First-principles data

At the r2SCAN level, Ag₃Y₄Zn (P4/mmm, #123) (-1% biaxial strain in the (001) plane) shows a unit-cell parameter a of 3.572 Å, a c lattice constant of 14.61 Å, a ρ of 6.634 g/cc, an average distance from each atom to its closest neighbor of 3.110 Å, a smallest first-neighbour distance of yttrium of 3.080 Å and a maximum distance from Y to its first-shell neighbors of 3.693 Å.
At the PBEsol level, Fe₂In₃ (P3̄m1, #164) (+1% biaxial strain in the (0001) plane) shows a unit-cell parameter a of 4.479 Å, a c lattice constant of 5.327 Å, a ρ of 8.185 g/cc, an average distance from each atom to its closest neighbor of 2.574 Å, a smallest first-neighbour distance of indium of 2.557 Å and a maximum distance from In to its first-shell neighbors of 3.275 Å.
At the r2SCAN level, Ca₃Pt₂Sr₂ (C2/m, #12) shows a unit-cell parameter a of 12.86 Å, a b lattice parameter of 4.212 Å, a c lattice constant of 8.893 Å, a ρ of 5.183 g/cc, an average distance from each atom to its closest neighbor of 3.016 Å and a lattice angle β of the conventional cell of 114.2 deg.
According to PBEsol, FeInRh₂ (P4/mmm, #123) (spins parallel) has a unit-cell parameter a of 4.305 Å, a c lattice constant of 3.165 Å, a ρ of 10.66 g/cc and an average distance from each atom to its closest neighbor of 2.672 Å.
At the r²SCAN+rVV10 level, Mo₂SeTe₇W₂ (Cm, #8) (+1% biaxial strain in the (100) plane) shows a unit-cell parameter a of 28.79 Å, a b lattice parameter of 3.549 Å, a c lattice constant of 6.150 Å, a ρ of 8.287 g/cc, an average distance from each atom to its closest neighbor of 2.686 Å and a smallest first-neighbour distance of tungsten of 2.567 Å.
According to r2SCAN, Au₆GeRb₂Sn (R3m, #160) has a unit-cell parameter a of 7.024 Å, a c lattice constant of 18.46 Å, a ρ of 9.751 g/cc and an average distance from each atom to its closest neighbor of 2.764 Å.
At the r2SCAN level, Al₄CuIr₃La₂ (P4̄m2, #115) shows a unit-cell parameter a of 4.233 Å, a c lattice constant of 10.52 Å, a ρ of 9.042 g/cc and an average distance from each atom to its closest neighbor of 2.654 Å.
At the r²SCAN+D3(BJ) level, C₁₈H₁₀Cl₂N₂O₄ (P2₁/c, #14) (at 3 GPa) shows a unit-cell parameter a of 11.97 Å, a b lattice parameter of 3.407 Å, a c lattice constant of 17.27 Å, a ρ of 2.029 g/cc, an average distance from each atom to its closest neighbor of 1.199 Å and a smallest first-neighbour distance of carbon of 1.076 Å.
According to rev-vdW-DF2, Mo₃S₈V (P6̄m2, #187) (at 1.5 GPa) has a unit-cell parameter a of 3.152 Å, a c lattice constant of 23.87 Å, a ρ of 4.812 g/cc, an average distance from each atom to its closest neighbor of 2.389 Å, a smallest first-neighbour distance of vanadium of 2.344 Å and a maximum distance from V to its first-shell neighbors of 2.344 Å.
At the r2SCAN level, GeMg₂O₆Si (Cc, #9) (-1.2% uniaxial strain along [001]) shows a unit-cell parameter a of 9.504 Å, a b lattice parameter of 8.920 Å, a c lattice constant of 5.014 Å, a ρ of 3.914 g/cc, an average distance from each atom to its closest neighbor of 1.743 Å and a smallest first-neighbour distance of magnesium of 1.987 Å.
According to PBEsol, IrMn₃ (I4/mmm, #139) (+2.4% biaxial strain in the (001) plane) has a unit-cell parameter a of 3.658 Å, a c lattice constant of 13.97 Å, a ρ of 12.68 g/cc, an average distance from each atom to its closest neighbor of 2.511 Å, a smallest first-neighbour distance of iridium of 2.523 Å and a maximum distance from Ir to its first-shell neighbors of 2.587 Å. Experiment gives unstrained IrMn3 (L12 (AuCu3 type), Pm-3m) a density of 11070 kg/m³.
According to HSE06+D3, As₄Te₅ (P2₁/m, #11) (at 2 GPa) has a unit-cell parameter a of 7.695 Å, a b lattice parameter of 8.387 Å, a c lattice constant of 8.456 Å, a ρ of 5.826 g/cc, an average distance from each atom to its closest neighbor of 2.562 Å and a smallest first-neighbour distance of arsenic of 2.475 Å.
At the r2SCAN level, Ag₂Cd₃Pd₄ (Immm, #71) shows a unit-cell parameter a of 3.952 Å, a b lattice parameter of 8.669 Å, a c lattice constant of 8.887 Å, a ρ of 10.67 g/cc and an average distance from each atom to its closest neighbor of 2.838 Å.
At the r2SCAN level, V15Cr (Cmmm) shows a unit-cell parameter a of 5.948 Å, a b lattice parameter of 8.421 Å, a c lattice constant of 8.398 Å, a ρ of 6.444 g/cc and an average distance from each atom to its closest neighbor of 2.547 Å.
At the r2SCAN level, Al₂In₃N₄Sb (R3m, #160) shows a unit-cell parameter a of 3.536 Å, a c lattice constant of 46.04 Å, a ρ of 5.758 g/cc, an average distance from each atom to its closest neighbor of 2.116 Å, a smallest first-neighbour distance of nitrogen of 1.830 Å and a maximum distance from N to its first-shell neighbors of 2.266 Å.
At the rVV10 level, GeSeTe (Immm) (at 4.5 GPa) shows a unit-cell parameter a of 3.626 Å, a b lattice parameter of 7.452 Å, a c lattice constant of 12.28 Å, a ρ of 5.590 g/cc and an average distance from each atom to its closest neighbor of 2.508 Å. When GeSeTe (α) at ambient pressure is measured, the density is 5.6 g/cm³.